Computed values

Ag1 Na5 O4 [C2/m, monoclinic]; r2SCAN shifted to the HSE06 gap; index of refraction at 589 nm along a principal axis tilted 34° from a 1.70; RI at 589 nm (along b) 2.16; index of refraction at 589 nm for light polarized 53° from the c-axis 2.20
Cl5 In1 Mn1 Sn1 [C2/c, monoclinic]; r2SCAN+U+rVV10 shifted to the HSE06 gap; refractive index at 589 nm for light polarized nearly perpendicular to the ab plane 2.02; index of refraction at 589 nm along a principal axis tilted 5° from a 2.05; RI at 589 nm (along b) 2.07
Ba2 Se5 Si1 [Cm, monoclinic]; r2SCAN+rVV10 shifted to the HSE06 gap; index of refraction at 589 nm along a principal axis tilted 24° from a 2.51; RI at 589 nm (along b) 2.60; index of refraction at 589 nm for light polarized 65° from the c-axis 2.68
PbTiO₃ (PTO) [P2₁/m, monoclinic]; r2SCAN+rVV10 shifted to the HSE06 gap; refractive index at 589 nm normal to the ab plane 2.30; real part of the refractive index for E ∥ a at 589 nm 2.49; RI at 589 nm (along b) 2.53; vs expt.: PbTiO3 (P4mm): refractive index 2.793 (at 488 nm, in the basal plane, 298 K)
Mg1 Mn1 Mo2 N4 [P2/c, monoclinic]; r2SCAN shifted to the HSE06 gap; refractive index (589 nm, nearly ⊥ bc plane) 3.54; index of refraction at 589 nm for light polarized 7° from the c-axis 4.12; RI at 589 nm (along b) 4.13
F2 O1 Zn2 [Ibam, orthorhombic]; r2SCAN shifted to the HSE06 gap; real part of the refractive index for E ∥ a at 589 nm 1.71; RI at 589 nm (along b) 1.68; refractive index along the c axis at 589 nm 1.70
Ho7 I12 Pt1 [R-3, rhombohedral]; r2SCAN+rVV10 shifted to the HSE06 gap; n⊥c (λ = 589 nm) 3.01; refractive index along the c axis at 589 nm 2.08
Ag5 Cl8 K1 [P-1, triclinic]; r2SCAN+rVV10 shifted to the HSE06 gap; real part of the refractive index at 589 nm with the electric field 41° off the b axis 0.50; index of refraction at 589 nm for light polarized 16° from the c-axis 1.34; index of refraction at 589 nm along a principal axis tilted 33° from a 1.84
C13H11AgClN3 [P-1]; r2SCAN+rVV10 shifted to the HSE06 gap; real part of the refractive index at 589 nm with the electric field 49° off the b axis 1.67; index of refraction at 589 nm for light polarized 33° from the c-axis 2.02; index of refraction at 589 nm along a principal axis tilted 38° from a 2.19
matlockite-type CaIF [P4/nmm, tetragonal]; r2SCAN shifted to the HSE06 gap+SOC; n⊥c (λ = 589 nm) 1.99; refractive index along the c axis at 589 nm 1.88
C₁₀H₁₂IN₃O₆S [P2₁/m, monoclinic]; r2SCAN+rVV10 shifted to the HSE06 gap; RI at 589 nm (along b) 1.64; index of refraction at 589 nm along a principal axis tilted 36° from a 1.96; index of refraction at 589 nm for light polarized 18° from the c-axis 2.15
Br8 K1 Ti2 [P-1, triclinic]; r2SCAN+U+rVV10 shifted to the HSE06 gap; index of refraction at 589 nm along a principal axis tilted 32° from a 1.96; index of refraction at 589 nm for light polarized 30° from the c-axis 1.97; real part of the refractive index at 589 nm with the electric field 42° off the b axis 1.98
Ba1 Cu4 Te3 [Cmcm, orthorhombic]; r2SCAN shifted to the HSE06 gap; real part of the refractive index for E ∥ a at 589 nm 3.96; RI at 589 nm (along b) 3.51; refractive index along the c axis at 589 nm 3.71
Cl6 Rb1 Sr1 U1 [P-31c, trigonal]; r2SCAN+U shifted to the HSE06 gap; n⊥c (λ = 589 nm) 1.66; refractive index along the c axis at 589 nm 1.63
As1 Ca1 Mg1 Sb1 Sr1 [Cmc2₁, orthorhombic]; r2SCAN+rVV10 shifted to the HSE06 gap; real part of the refractive index for E ∥ a at 589 nm 3.46; RI at 589 nm (along b) 3.60; refractive index along the c axis at 589 nm 3.56
Rb2CeW3O12 [R-3m]; r2SCAN shifted to the HSE06 gap; n⊥c (λ = 589 nm) 2.19; refractive index along the c axis at 589 nm 2.30
K2AcUS4 [P2/m]; r2SCAN+rVV10 shifted to the HSE06 gap; RI at 589 nm (along b) 1.79; index of refraction at 589 nm along a principal axis tilted 7° from a 2.05; refractive index at 589 nm for light polarized nearly perpendicular to the ab plane 2.08
Ba5 N6 Si2 [C2/c, monoclinic]; r2SCAN shifted to the HSE06 gap; refractive index at 589 nm for light polarized nearly perpendicular to the ab plane 2.54; index of refraction at 589 nm along a principal axis tilted 4° from a 2.57; RI at 589 nm (along b) 2.61
Pt2 Rb1 Se3 [R-3m, rhombohedral]; r2SCAN+rVV10 shifted to the HSE06 gap; n⊥c (λ = 589 nm) 4.38; refractive index along the c axis at 589 nm 2.65
beta-mercurous molybdate [P2₁/c, monoclinic]; r2SCAN+rVV10 shifted to the HSE06 gap; index of refraction at 589 nm along a principal axis tilted 50° from a 2.28; RI at 589 nm (along b) 2.54; index of refraction at 589 nm for light polarized 39° from the c-axis 2.56
C₁₃H₁₄N₂O [P-1, triclinic]; r2SCAN+rVV10 shifted to the HSE06 gap; index of refraction at 589 nm for light polarized 38° from the c-axis 1.56; index of refraction at 589 nm along a principal axis tilted 32° from a 1.93; real part of the refractive index at 589 nm with the electric field 30° off the b axis 2.73
Cl8 In2 Pb3 [C2/m, monoclinic]; r2SCAN shifted to the HSE06 gap+SOC; RI at 589 nm (along b) 2.20; index of refraction at 589 nm for light polarized 12° from the c-axis 2.20; index of refraction at 589 nm along a principal axis tilted 12° from a 2.25
Co1 F9 K3 Mg2 [P-3m1, trigonal]; r2SCAN+U shifted to the HSE06 gap; n⊥c (λ = 589 nm) 1.45; refractive index along the c axis at 589 nm 1.44
C₁₃H₁₅Cl₄NO₄ [P2₁, monoclinic]; r2SCAN+rVV10 shifted to the HSE06 gap; index of refraction at 589 nm for light polarized 37° from the c-axis 1.68; RI at 589 nm (along b) 1.72; index of refraction at 589 nm along a principal axis tilted 34° from a 1.83